First-principles data

[r2SCAN] PaSr2P3 in C2/m, No. 12: net magnetic moment = 0.00 μB per atom
[r2SCAN] Ag2MgSnSe4 in Pc: net magnetic moment = 0.00 μB per atom
[r2SCAN] CoNiAgO4 in P2/m, No. 10: net magnetic moment = 0.00 μB per atom
[r2SCAN] skutterudite Os4PrP12 (remark: 4f moments left out): net magnetic moment = 0.00 μB per atom
[HSE06] NbBiBa2O6 in R-3, No. 148: net magnetic moment = 0.00 μB per atom
[HSE06+D3] BiSiTe3 in R-3, No. 148: net magnetic moment = 0.00 μB per atom
[r2SCAN+rVV10] CdZn2As2 in I41/acd: net magnetic moment = 0.00 μB per atom
[r2SCAN] HgHf2Zr3Ta2O16 in P1: net magnetic moment = 0.00 μB per atom
[r2SCAN] LaSi2 in P6/mmm, No. 191: net magnetic moment = 0.00 μB per atom
[r2SCAN+rVV10] Cd3SiAs6 in Pnn2, No. 34: net magnetic moment = 0.00 μB per atom
[r2SCAN0] HfK2O3 in Cmc2_1, No. 36: net magnetic moment = 0.00 μB per atom
[PBEsol] Sc4MgHfOs4 in P4/m: net magnetic moment = 0.00 μB per atom
[r2SCAN] SrMg2TeO6 in C2/m: net magnetic moment = 0.00 μB per atom
[r2SCAN] Os3Sc2Si in P6_3/mmc, No. 194 (remark: the magnetic order is undecided): net magnetic moment = 0.25 μB per atom
[r2SCAN] Zn2LiSb in Fm-3m, No. 225: net magnetic moment = 0.00 μB per atom
[r2SCAN] W8N in Fmm2, No. 42: net magnetic moment = 0.00 μB per atom